Computed values

(100) BeZn4Se3Te2 surface (Imm2), 4.0 Å film by HSE06 -> specific surface energy 0.24 J m-2
NiMoO4 (Cmcm), (110) surface, 4.7 Å film by optB88-vdW (remark: doubtful: it includes the strain energy of another functional's geometry) -> specific surface energy 0.77 J m-2
(001) intermetallic Rh5Ni4 surface (I4/mmm), 7.3 Å film by PET-OMat-S (machine-learned potential) -> specific surface energy 2.23 J m-2
(110) intermetallic MnAu2Ga surface (Fm-3m), 8.9 Å film by HSE06 (remark: doubtful: it includes the strain energy of another functional's geometry) -> specific surface energy 0.70 J m-2
RaCa2As2 (P-3m1), (11-20) surface, 7.3 Å film by HISS (remark: doubtful: it includes the strain energy of another functional's geometry) -> specific surface energy 0.75 J m-2
(100) intermetallic Ta2Ni3 surface (P4/nmm), 4.7 Å film by EAM (force field) -> specific surface energy 2.19 J m-2
(100) intermetallic Ti2Nb5Mo surface (I4/mmm), 6.8 Å film by r2SCAN -> specific surface energy 2.16 J m-2
NbMn4P2 (P42/mnm), (001) surface, 9.0 Å film by PBEsol -> specific surface energy 3.04 J m-2
Pd8Au (I4/mmm), (100) surface, 4.1 Å film by PBEsol -> specific surface energy 1.97 J m-2
(100) intermetallic Au2SnBi surface (Pmmn), 4.4 Å film by PBEsol -> specific surface energy 0.64 J m-2
(11-20) intermetallic Ru4RhNi surface (P3m1), 6.7 Å film by HSE06 (remark: doubtful: it includes the strain energy of another functional's geometry) -> specific surface energy 3.25 J m-2
(100) intermetallic Fe3Ni2 surface (Pmna), 6.0 Å film by PBEsol -> specific surface energy 2.51 J m-2
hafnium niobium silicide (HfNb2Si2) (P4/mbm), (101)-oriented surface, 10.8 Å film by PBEsol -> specific surface energy 2.83 J m-2
potassium thallium chloride (KTlCl2) (R3m), (11-20)-oriented surface, 10.8 Å film by HSE06 -> specific surface energy 0.16 J m-2
barium ruthenium cobalt oxide (BaRuCoO5) (C2/c), (110)-oriented surface, 10.4 Å film by PET-OMat-S (machine-learned potential) -> specific surface energy 0.43 J m-2
(001) intermetallic InSn surface (Pmmn), 13.4 Å film by rev-vdW-DF2 (remark: doubtful: it includes the strain energy of another functional's geometry) -> specific surface energy 0.53 J m-2
IrNiO4 (I41md), (110) surface, 4.4 Å film by r2SCAN (remark: doubtful: the cell isn't fully relaxed) -> specific surface energy 1.70 J m-2
(010) intermetallic TiIn2 surface (Cmmm), 13.1 Å film by HSE06 (remark: doubtful: it includes the strain energy of another functional's geometry) -> specific surface energy 1.05 J m-2
IrAl6Si2 (P-62m), (10-10) surface, 11.5 Å film by PET-OMat-S (machine-learned potential) -> specific surface energy 0.76 J m-2
(110) intermetallic Ta2Mo3 surface (P4/mmm), 6.7 Å film by PET-OMAD-S (machine-learned potential) -> specific surface energy 2.97 J m-2
YCoGa (P-62m), (10-10) surface, 6.0 Å film by SOGGA (remark: doubtful: it includes the strain energy of another functional's geometry) -> specific surface energy 1.73 J m-2
(110) intermetallic VNi2Al3 surface (P4/mmm), 5.9 Å film by PBEsol (remark: doubtful) -> specific surface energy 1.94 J m-2
CuHgSI (Pna21), (010) surface, 4.2 Å film by r²SCAN+SOC (remark: doubtful: it includes the strain energy of another functional's geometry) -> specific surface energy 0.20 J m-2
(010) Ag2ClBr surface (Fmm2), 11.8 Å film by PET-MAD-S 1.6 (machine-learned potential) -> specific surface energy 0.08 J m-2
nickel copper selenide (Ni4CuSe8) (F-43m), (001)-oriented surface, 14.8 Å film by HSE06 (remark: doubtful: it includes the strain energy of another functional's geometry) -> specific surface energy 0.27 J m-2
zirconium palladium silicide (Zr2PdSi2) (Immm), (100)-oriented surface, 7.6 Å film by PBEsol -> specific surface energy 2.34 J m-2
(11-20) CdZn2STe2 surface (P3m1), 8.5 Å film by LDA (remark: doubtful: it includes the strain energy of another functional's geometry) -> specific surface energy 0.42 J m-2
ScCu2Al (Fm-3m), (110) surface, 4.3 Å film by SOGGA -> specific surface energy 1.67 J m-2
(001) KNO2 surface (P2_1/c), 6.7 Å film by MACE-MPA-0 (machine-learned potential) -> specific surface energy 0.14 J m-2
MgIn3Sn2 (Cmmm), (010) surface, 7.1 Å film by SevenNet-l3i5 (machine-learned potential) -> specific surface energy 0.31 J m-2
KCd2F5 (Immm), (100) surface, 7.0 Å film by r²SCAN+D3(BJ)-ATM -> specific surface energy 0.61 J m-2
(10-10) intermetallic Sc4Ni2ZnGa surface (R-3m), 5.3 Å film by HSE06 (remark: doubtful: it includes the strain energy of another functional's geometry) -> specific surface energy 1.49 J m-2